Task: estimate the HSE06 result for the carbon-zirconium pair (C_O–Zr_Hf) in ferroelectric orthorhombic hafnium dioxide (charge -1, spin 1/2, on the O site with 4 Hf at a mean 2.18 Å, about C1 symmetry, nucleus: O with 4 Hf at 2.12 to 2.27 Å, 2.53 Å from the atom with the most spin) (remark: this charge is never the stable one; the electron may be partly the host's own).
Answer: ¹⁷O A_iso -33.0 MHz, ¹⁷O dipolar hyperfine coupling T (A∥ = a_iso + 2T) -10.2 MHz, ¹⁷O nuclear quadrupole coupling e²Qq/h -1.13 MHz, EFG asymmetry (Vxx − Vyy)/Vzz 0.83, spin-up minus spin-down electron count in the atom's Voronoi cell 0.065 electrons and s-orbital spin population in the atom's PAW sphere 0.004 electrons

Task: estimate the PBEsol on HSE06 geometries result for manganese incorporated on the zirconium sublattice (Mn_Zr) in baddeleyite (zirconium oxide) (charge -1, spin 2, about C1 symmetry, nucleus: O with 3 Zr at 2.07 to 2.13 Å, 2.78 Å from the atom with the most spin).
Answer: ¹⁷O A_iso -2.05 MHz, ¹⁷O dipolar hyperfine coupling T (A∥ = a_iso + 2T) -0.98 MHz, ¹⁷O nuclear quadrupole coupling e²Qq/h 1.66 MHz and spin-up minus spin-down electron count in the atom's Voronoi cell 0.018 electrons

Q: What does PBEsol on HSE06 geometries give for interstitial rhodium (Rh_i) in alpha-aluminium oxide (charge 0, spin 1/2, about C1 symmetry, nucleus: O with 4 Al at 1.82 to 2.20 Å and 1 Rh at 2.10 Å, 2.1 Å from the atom with the most spin)?
A: The ¹⁷O A_iso is -32.9 MHz, the ¹⁷O dipolar hyperfine coupling T (A∥ = a_iso + 2T) is -11.6 MHz, the ¹⁷O nuclear quadrupole coupling e²Qq/h is 1.58 MHz and the spin-up minus spin-down electron count in the atom's Voronoi cell is 0.071 electrons.